DFT results

Within DFT (r2SCAN), Hf9W4As (P6_3/mmc) is found to have a shear modulus of 73 GPa and a tensile modulus of 189 GPa.
Within hybrid DFT (HSE06), Ag3AsS4 (I-42m) is found to have a theoretical VBM–CBM gap of 1.60 eV.
Within DFT (r2SCAN), the (40-1) facet of Ti2V3C4 (C2/m) is found to have a work function Φ of 4.04 eV.
Fe5AlSi4 (P212121) was studied in DFT (r2SCAN), where its max. atomic moment equals 1.56 μ_B, its J_s equals 0.67 T, its spin polarization ratio at the Fermi energy (absolute value) equals 69 % and its energy gain of the FM state over the most stable alternative spin configuration equals 15 meV per magnetic atom.
Within DFT (r2SCAN), Ca2AlCrO5 (Ima2) is found to have a theoretical density of 3.76 g/cc, a formation energy ΔE_cp relative to the most competing phases of 0 meV/atom and a cohesive energy of 5.90 eV atom⁻¹.
Sr3Zr2O7 (I4/mmm) was studied in DFT (r2SCAN), where its formation energy equals -3.45 eV atom⁻¹.
YScSi2O7 (P2/c) was studied in hybrid DFT (HSE06), where its theoretical VBM–CBM gap equals 6.61 eV.
FeGaAl (Pmmm) was studied in DFT (r2SCAN), where its bulk modulus equals 111 GPa.
The (01-1) facet of Ba13Nb14O42 (P-1) was studied in DFT (r2SCAN), where its specific surface energy equals 1.27 J/m².
Within r²SCAN+U, BaDy2NiO5 (Pnma) is found to have a bulk modulus of 144 GPa.
Nb3Ga2 (P4/mbm) was studied in the RPA on a reaction (on r²SCAN's orbitals), where its RPA-calculated energy liberated on incorporation of H2 equals 0.11 eV per molecule.
ZrAgIn (F-43m) was studied in derived from the RPA on a second structure type (on r²SCAN's orbitals), where its absolute energy difference with respect to the ZrBeSi-type polymorph in the random-phase approximation equals 137 meV/atom.
RbInTe (Cmcm) was studied in DFT (r2SCAN), where its theoretical density equals 4.57 g/cc, its formation energy ΔE_cp relative to the most competing phases equals 7 meV/atom and its cohesive energy equals 2.65 eV atom⁻¹.
Ni2In-type Rb2S was studied in DFT (r2SCAN), where its bulk modulus equals 20 GPa.
Within derived from AFQMC on cohesion (with the RPA's size correction), AgAlSeS (Pmm2) is found to have a correlation contribution to E_coh of 1.49 eV atom⁻¹.
Within DFT (r2SCAN), the (10-11) facet of ThCo2H6 (P6/mmm) is found to have a specific surface energy of 1.12 J/m².